Calculated properties

DFT (r2SCAN) run on rhombohedral elemental antimony, (11-20)-plane biaxial strain: +0.5% finished: strain-induced change in total energy = 0.331 meV per atom, mean in-plane stress σ_∥ (positive = tensile) = 0.330 GPa
DFT (PBEsol) run on intermetallic Mg4IrNiIn2 (P-6m2, hexagonal) finished: atomic volume = 18.7 Å³/atom
DFT (LDA) run on VTi3Si2Ge2 (Pm) finished: mean density of states in a window of roughly ±0.2 eV centred on E_F = 0.629 states/eV per atom
DFT (PBEsol) run on HgZn5S4Te2 (Cm, monoclinic) finished: m_e* = 0.10 m0
DFT (LDA) run on cesium rubidium thallium bromide (CsRb3TlBr5) (P1, triclinic) (remark: doubtful: it includes the strain energy of another functional's geometry) finished: mixing enthalpy with respect to I4 Cs4TlBr5 and I4 Rb4TlBr5 = 4.345 meV per atom
DFT (r2SCAN) run on intermetallic Ti4CoIrAl4 (P-1, triclinic) finished: ΔE_f = -0.50 eV atom⁻¹
PET-OMat-S (machine-learned potential) run on barium silver arsenide (Ba2AgAs) (R3m, rhombohedral) finished: C44 = 9.57 GPa, VRH Poisson's ratio = 0.282, aggregate compressional wave velocity V_P = 2.663 km s⁻¹, isotropic aggregate V_S = 1.467 km s⁻¹, Debye temperature Θ_D from the average sound velocity = 140.8 K
PBEsol+D3 run on lithium gold hydride (LiAuH2) (R-3m, rhombohedral), -2% strain applied along the [11-20] axis finished: strain-induced change in total energy = 0.782 meV per atom, longitudinal stress in uniaxial tension (+) or compression (−) = -1.304 GPa
DFT (PBEsol) run on Hg4Ag3 (I4/mmm) finished: ΔE_f = 0.02 eV atom⁻¹ [observed: Hg4Ag3 (phase not stated): formation enthalpy = -0.0019 eV/atom]
optB86b-vdW run on intermetallic Mn3Ni2 (Immm, orthorhombic) finished: calculated VBM–CBM gap = 0.00 eV
PET-MAD-S 1.6 (machine-learned potential) run on intermetallic TaRe3 (P2/m, monoclinic) finished: lowest q = 0 optical phonon frequency ν_opt (minus sign if imaginary) = 68.06 cm-1
HSE06+D3(BJ) run on barium gallium hydride (BaGa2H6) (R3m, rhombohedral) finished: calculated E_g (direct) = 3.384 eV